DFT results

MnIrPtAu (space group Pmmm) | PBEsol (remark: not the ground state) | Poisson's ratio νH in the Hill approximation 0.326 | longitudinal wave velocity of the polycrystalline aggregate 4.494 km s⁻¹ | vt (polycrystal) 2.284 km s⁻¹ | Debye temperature from elastic constants 311.0 K
hexagonal SrPdP (strontium palladium phosphide) (space group P6₃/mmc, no. 194) | PBEsol | Poisson's ratio νH in the Hill approximation 0.316 | longitudinal wave velocity of the polycrystalline aggregate 4.715 km s⁻¹ | vt (polycrystal) 2.445 km s⁻¹ | Debye temperature from elastic constants 293.4 K
RhIr7 (space group Fm-3m) | HSE06 | Poisson's ratio νH in the Hill approximation 0.236 | longitudinal wave velocity of the polycrystalline aggregate 5.755 km s⁻¹ | vt (polycrystal) 3.384 km s⁻¹ | Debye temperature from elastic constants 464.2 K
cubic ScRhCd₄ intermetallic (space group F4̄3m, no. 216) | PET-OMAD-S (machine-learned potential) | Poisson's ratio νH in the Hill approximation 0.301 | longitudinal wave velocity of the polycrystalline aggregate 4.455 km s⁻¹ | vt (polycrystal) 2.378 km s⁻¹ | Debye temperature from elastic constants 297.5 K
cubic RuIr₇ intermetallic (space group Fm3̄m, no. 225) | BLYP | Poisson's ratio νH in the Hill approximation 0.242 | longitudinal wave velocity of the polycrystalline aggregate 5.199 km s⁻¹ | vt (polycrystal) 3.032 km s⁻¹ | Debye temperature from elastic constants 403.9 K
orthorhombic VAu₂ intermetallic (space group Immm, no. 71) | r2SCAN (remark: not the ground state; doubtful: it relaxed to a cell whose proportions differ from the given one's by over 8%) | Poisson's ratio νH in the Hill approximation 0.373 | longitudinal wave velocity of the polycrystalline aggregate 3.598 km s⁻¹ | vt (polycrystal) 1.617 km s⁻¹ | Debye temperature from elastic constants 212.4 K
cubic Ba₂ZrTaO₆ (barium zirconium tantalum oxide) (space group Fm3̄m, no. 225) | r2SCAN | Poisson's ratio νH in the Hill approximation 0.275 | longitudinal wave velocity of the polycrystalline aggregate 6.376 km s⁻¹ | vt (polycrystal) 3.552 km s⁻¹ | Debye temperature from elastic constants 485.1 K
orthorhombic Mo₂NiRh intermetallic (space group Cmmm, no. 65) | PBEsol | Poisson's ratio νH in the Hill approximation 0.296 | longitudinal wave velocity of the polycrystalline aggregate 6.481 km s⁻¹ | vt (polycrystal) 3.490 km s⁻¹ | Debye temperature from elastic constants 486.4 K
cubic ScCdPd₄ intermetallic (space group F4̄3m, no. 216) | PBEsol | Poisson's ratio νH in the Hill approximation 0.325 | longitudinal wave velocity of the polycrystalline aggregate 4.904 km s⁻¹ | vt (polycrystal) 2.495 km s⁻¹ | Debye temperature from elastic constants 326.1 K
Sr4In6O12Te (space group I-43m) | LC-ωPBE | Poisson's ratio νH in the Hill approximation 0.406 | longitudinal wave velocity of the polycrystalline aggregate 4.490 km s⁻¹ | vt (polycrystal) 1.786 km s⁻¹ | Debye temperature from elastic constants 211.6 K
cubic LiInC (lithium indium carbide) (space group F4̄3m, no. 216) | PBEsol | Poisson's ratio νH in the Hill approximation 0.188 | longitudinal wave velocity of the polycrystalline aggregate 5.976 km s⁻¹ | vt (polycrystal) 3.704 km s⁻¹ | Debye temperature from elastic constants 519.7 K
orthorhombic Lu₂ZnSb (lutetium zinc antimonide) (space group Amm2, no. 38) | PBEsol | Poisson's ratio νH in the Hill approximation 0.267 | longitudinal wave velocity of the polycrystalline aggregate 3.731 km s⁻¹ | vt (polycrystal) 2.104 km s⁻¹ | Debye temperature from elastic constants 245.6 K
antiperovskite Sc₃InC | PET-OMAD-S (machine-learned potential) | Poisson's ratio νH in the Hill approximation 0.182 | longitudinal wave velocity of the polycrystalline aggregate 6.586 km s⁻¹ | vt (polycrystal) 4.108 km s⁻¹ | Debye temperature from elastic constants 511.8 K
Ti6AuPd (space group Pm-3) | PBEsol | Poisson's ratio νH in the Hill approximation 0.321 | longitudinal wave velocity of the polycrystalline aggregate 5.487 km s⁻¹ | vt (polycrystal) 2.819 km s⁻¹ | Debye temperature from elastic constants 374.5 K
Sc6Sn2N (space group Fm-3m) | PBEsol | Poisson's ratio νH in the Hill approximation 0.280 | longitudinal wave velocity of the polycrystalline aggregate 5.450 km s⁻¹ | vt (polycrystal) 3.012 km s⁻¹ | Debye temperature from elastic constants 371.5 K
Zr3SiC (space group Pm-3m) | PBEsol | Poisson's ratio νH in the Hill approximation 0.399 | longitudinal wave velocity of the polycrystalline aggregate 5.706 km s⁻¹ | vt (polycrystal) 2.342 km s⁻¹ | Debye temperature from elastic constants 304.6 K
orthorhombic ordered Sr₀.₅Ca₀.₅Al (space group Amm2, no. 38) | PBEsol | Poisson's ratio νH in the Hill approximation 0.222 | longitudinal wave velocity of the polycrystalline aggregate 4.769 km s⁻¹ | vt (polycrystal) 2.852 km s⁻¹ | Debye temperature from elastic constants 307.2 K
monoclinic TaTiGe₂ (tantalum titanium germanide) (space group P2/m, no. 10) | PBEsol | Poisson's ratio νH in the Hill approximation 0.304 | longitudinal wave velocity of the polycrystalline aggregate 4.996 km s⁻¹ | vt (polycrystal) 2.653 km s⁻¹ | Debye temperature from elastic constants 350.4 K
Nowotny–Juza LiZnAs | PBEsol | Poisson's ratio νH in the Hill approximation 0.207 | longitudinal wave velocity of the polycrystalline aggregate 4.980 km s⁻¹ | vt (polycrystal) 3.026 km s⁻¹ | Debye temperature from elastic constants 387.4 K
cubic Ra₂ZrSnO₆ (radium zirconium tin oxide) (space group Fm3̄m, no. 225) | PBEsol | Poisson's ratio νH in the Hill approximation 0.248 | longitudinal wave velocity of the polycrystalline aggregate 5.725 km s⁻¹ | vt (polycrystal) 3.312 km s⁻¹ | Debye temperature from elastic constants 446.8 K
monoclinic Au₂AgZn intermetallic (space group C2/m, no. 12) | PBEsol | Poisson's ratio νH in the Hill approximation 0.402 | longitudinal wave velocity of the polycrystalline aggregate 3.526 km s⁻¹ | vt (polycrystal) 1.425 km s⁻¹ | Debye temperature from elastic constants 190.0 K
orthorhombic FeCo₃Ni₂Zn₂N₂ (space group Fmmm, no. 69) | PBEsol | Poisson's ratio νH in the Hill approximation 0.313 | longitudinal wave velocity of the polycrystalline aggregate 6.111 km s⁻¹ | vt (polycrystal) 3.190 km s⁻¹ | Debye temperature from elastic constants 490.9 K
cubic Tl₄As₃Bi (space group P4̄3m, no. 215) | PBEsol | Poisson's ratio νH in the Hill approximation 0.347 | longitudinal wave velocity of the polycrystalline aggregate 2.737 km s⁻¹ | vt (polycrystal) 1.325 km s⁻¹ | Debye temperature from elastic constants 138.6 K
W3Mo (space group Pm-3n) | PBEsol | Poisson's ratio νH in the Hill approximation 0.307 | longitudinal wave velocity of the polycrystalline aggregate 5.391 km s⁻¹ | vt (polycrystal) 2.843 km s⁻¹ | Debye temperature from elastic constants 376.5 K
cubic Ti₇Ge (titanium germanide) (space group Pm3̄, no. 200) | PBEsol | Poisson's ratio νH in the Hill approximation 0.373 | longitudinal wave velocity of the polycrystalline aggregate 5.590 km s⁻¹ | vt (polycrystal) 2.516 km s⁻¹ | Debye temperature from elastic constants 334.4 K
cubic Cs₂RbIrO₆ (cesium rubidium iridium oxide) (space group Fm3̄m, no. 225) | PBEsol | Poisson's ratio νH in the Hill approximation 0.328 | longitudinal wave velocity of the polycrystalline aggregate 3.219 km s⁻¹ | vt (polycrystal) 1.628 km s⁻¹ | Debye temperature from elastic constants 203.8 K
cubic Mg₆ZrO₈ (magnesium zirconium oxide) (space group Fm3̄m, no. 225) | vdW-DF2 | Poisson's ratio νH in the Hill approximation 0.220 | longitudinal wave velocity of the polycrystalline aggregate 7.969 km s⁻¹ | vt (polycrystal) 4.772 km s⁻¹ | Debye temperature from elastic constants 704.8 K
cubic RhCu₇ intermetallic (space group Fm3̄m, no. 225) | PBEsol | Poisson's ratio νH in the Hill approximation 0.354 | longitudinal wave velocity of the polycrystalline aggregate 5.174 km s⁻¹ | vt (polycrystal) 2.459 km s⁻¹ | Debye temperature from elastic constants 362.9 K
cubic Ta₃Pd intermetallic (space group Pm3̄n, no. 223) | PBEsol | Poisson's ratio νH in the Hill approximation 0.319 | longitudinal wave velocity of the polycrystalline aggregate 4.678 km s⁻¹ | vt (polycrystal) 2.412 km s⁻¹ | Debye temperature from elastic constants 313.1 K
Ti3GaC (space group Pm-3m) | HSE06 | Poisson's ratio νH in the Hill approximation 0.232 | longitudinal wave velocity of the polycrystalline aggregate 7.799 km s⁻¹ | vt (polycrystal) 4.606 km s⁻¹ | Debye temperature from elastic constants 629.3 K
cubic RhAsSe (space group P2₁3, no. 198) | r2SCAN | Poisson's ratio νH in the Hill approximation 0.235 | longitudinal wave velocity of the polycrystalline aggregate 5.759 km s⁻¹ | vt (polycrystal) 3.389 km s⁻¹ | Debye temperature from elastic constants 428.9 K
cubic BaSrSi (barium strontium silicide) (space group F4̄3m, no. 216) | vdW-DF2 | Poisson's ratio νH in the Hill approximation 0.284 | longitudinal wave velocity of the polycrystalline aggregate 3.446 km s⁻¹ | vt (polycrystal) 1.892 km s⁻¹ | Debye temperature from elastic constants 180.7 K